Calculated properties

[r2SCAN] Ta₄Al₂CN [No. 164], neutral interstitial O, 32-atom supercell: largest displacement magnitude among host-lattice atoms = 0.062 Å
[r2SCAN] barium silver nitride Ba₄Ag₂N [No. 11]: DOS within ~0.4 eV of E_F = 0.662 states/eV per atom
[PET-OMat-S (machine-learned potential)] Pu2BiSb [P4/mmm]: maximum phonon frequency at Γ (simulation cell) = 124.7 cm⁻¹, E_mix (ref. PuBi and PuSb, both Fm3̄m) = 7.590 meV per atom
[SevenNet-0 (machine-learned potential)] intermetallic V₅CoPt₄ [No. 123]: bulk modulus B_0 = 256 GPa
[PBEsol] Ga₂PAs [No. 8], O-for-P substitution (site 1 of 2), +2% (010) biaxial strain ({110} of the parent cubic lattice), 25% O-doped: theoretical energy gap between occupied and unoccupied states = 0.000 eV
[HSE06] intermetallic SrMgAg₅ [No. 119], (100)-oriented surface, thickness t = 10.8 Å: DOS within ~0.2 eV of E_F = 0.352 states/eV per atom
[PBEsol] barium cobalt silicide BaCo₂Si₂ [No. 139]: DOS within ~0.4 eV of E_F = 0.472 states/eV per atom
[r2SCAN] NbIr2Rh [P4/mmm]: heat of formation = -0.65 eV per atom